Simulation summary

Q: What does DFT (LDA) give for aluminum incorporated on the nickel sublattice (AlNi) in NiPd (space group #166) (12.5% Al-doped)?
A: The cell parameter a is 2.639 Å, the unit cell dimension c is 12.41 Å, the average nearest-neighbor distance at the 12-coordinate dopant site is 2.605 Å and the volumetric strain based on volume per atom is 0.985 %.

Q: What does DFT-PBEsol give for a neutral sulfur vacancy defect (VS) in ordered SnS0.5Se0.5 (space group #166) (28-atom supercell, referenced to the pure elements) (remark: doubtful)?
A: The formation energy E_f is 1.91 eV.

Q: What does DFT-PBEsol give for K (space group Im-3m)?
A: The average DOS within approximately ±0.4 eV of the Fermi level is 0.780 states/eV per atom.

Q: What does DFT (LDA) give for an isolated sheet of skippenite (Bi2Se2Te) (thickness 1 layer)?
A: The ionization potential is 6.11 eV.

Task: estimate the HSE06@PBE result for the (10-10) surface of wurtzite silicon carbide (H-terminated 8.0 Å slab).
Answer: ionization potential 5.57 eV

Task: estimate the DFT (r2SCAN) result for a neutral molybdenum vacancy defect (VMo) (site 1 of 3) in Mo3S4Se4Ti (space group #25) (cell size N_atoms = 24).
Answer: average DOS within approximately ±0.4 eV of the Fermi level 0.139 states/eV per atom

Task: estimate the SevenNet-0 (machine-learned potential) result for a neutral hafnium vacancy defect (VHf) (site 1 of 2) in Hf2NbO8Ti (space group #47) (36-atom supercell, referenced to the pure elements).
Answer: formation energy E_f 8.36 eV

Task: estimate the DFT (r2SCAN) result for a neutral carbon interstitial (C_i) in In3Te4 (space group #227) (indium-rich, 28 atoms/cell) (remark: doubtful: the cells may differ in a second way, such as a distortion that only some of them made, so their differences needn't come from the stated change).
Answer: formation energy E_f 3.30 eV

Task: estimate the PBE+D3(BJ) result for a neutral selenium vacancy defect (VSe) (site 4 of 10) in Hf2Se10Ta2Ti (space group #156) (cell size N_atoms = 45).
Answer: average DOS within approximately ±0.4 eV of the Fermi level 0.434 states/eV per atom

Task: estimate the LAK result for a (0001) film of MgTiO3 (about 9 Å thick).
Answer: conduction band minimum below the vacuum level 1.91 eV

Experiment gives Li2O6TeZr (R3) a band gap of 4.06 eV.
Task: estimate the WC result for Li2O6TeZr (space group #146).
Answer: calculated widest DOS gap near the Fermi level EF 2.732 eV and calculated energy of the lowest unoccupied state relative to the highest occupied state 2.732 eV

Task: estimate the PBE+D3(BJ) result for a neutral native sulfur interstitial (S_i) in Cd3S2Te4Zn3 (space group #156) (36-atom supercell, referenced to the pure elements) (remark: doubtful: it includes the strain energy of another functional's geometry).
Answer: formation energy E_f 0.96 eV

Q: What does DFT-PBEsol give for the (100) surface of CGe3 (space group #115) (9.1 Å thick film)?
A: The mean NN distance is 2.142 Å, the distance between the top and bottom atomic planes of the slab is 8.640 Å and the shortest interatomic distance is 1.925 Å.

Task: estimate the DFT-PBEsol result for nitrogen incorporated on the oxygen sublattice (NO) (site 2 of 2) in O6Sc2SnZn (space group #146) (8.33% N-doped) (remark: doubtful).
Answer: maximum site-projected spin moment 0.487 μ_B

Q: What does rev-vdW-DF2 give for the (010) surface of beta-NaFeO2-type lithium indium diselenide (12.6 Å thick film)?
A: The ionization potential is 6.16 eV.

Q: What does revPBE give for a (10-10)-cut slab of PtSb (thickness: approx. 11 Å)?
A: The WF is 4.28 eV.

Q: What does DFT-PBE give for oxygen incorporated on the nitrogen sublattice (O_N) (next to 3 Hf and 3 Ti) in HfN3TiV (space group #156) (16.7% O-doped)?
A: The average DOS within approximately ±0.4 eV of the Fermi level is 0.526 states/eV per atom.

Task: estimate the AM05 result for bismuth incorporated on the silicon sublattice (BiSi) in Mn5Si3-type Si3Y5 (8.33% Bi-doped).
Answer: average DOS within approximately ±0.4 eV of the Fermi level 0.685 states/eV per atom

Task: estimate the DFT (r2SCAN) result for Al2As3Ga (space group #12).
Answer: average DOS within approximately ±0.4 eV of the Fermi level 0.395 states/eV per atom

Q: What does vdW-DF give for the (100) surface of Cu2Sb2Sr (space group #129) (11.5 Å thick film)?
A: The surface energy is 0.63 J/m^2.

Q: What does optB88-vdW give for Rb substituting for K in cubic perovskite KMgH3 (1 in 8) (remark: doubtful: it includes the strain energy of another functional's geometry)?
A: The substitution energy is 0.11 eV.

Q: What does DFT-PBEsol give for CsTlMg2Cl6 (space group P-6m2)?
A: The hole effective mass (harmonic mean over directions) is 1.652 m_e.

Task: estimate the vdW-DF-cx result for an isolated sheet of CdI2-type platinum diselenide (number of layers: 3).
Answer: WF 4.80 eV

Q: What does DFT (LDA) give for AlGaSr (space group #187) (remark: doubtful: it includes the strain energy of another functional's geometry)?
A: The formation energy is -0.45 eV per atom.

Q: What does PW91 give for the (100) surface of TlGaSeTe (space group P4/mbm) (4.2 Å film)?
A: The conduction band minimum below the vacuum level is 4.36 eV.

Q: What does DFT (LDA) give for Si3GeSn2 (space group Imm2) (remark: doubtful: it includes the strain energy of another functional's geometry)?
A: The formation energy is 0.11 eV per atom.

Task: estimate the DFT-PBEsol result for BNbO4 (space group #141).
Answer: calculated bandgap 2.51 eV

Q: What does DFT-PBE give for HfZrO4 (space group Pc)?
A: The volume per atom is 11.4 A^3/atom.

Task: estimate the r2SCAN+D3(BJ) result for NbMoS3Se (space group P3m1).
Answer: cell parameter a 3.282 Å and unit cell dimension c 24.72 Å

Q: What does DFT-PBE give for the (11-20) surface of IrRu (space group #166) (5.4 Å thick film)?
A: The average DOS within approximately ±0.2 eV of the Fermi level is 1.147 states/eV per atom.

Q: What does DFT (r2SCAN) give for B4C2Nb3Ta3 (space group #164)?
A: The cell parameter a is 3.219 Å and the unit cell dimension c is 15.80 Å.

Q: What does rev-vdW-DF2 give for a sheet of PbSnSe3 (space group R3m) (1 layer) (remark: doubtful)?
A: The WF is 5.95 eV.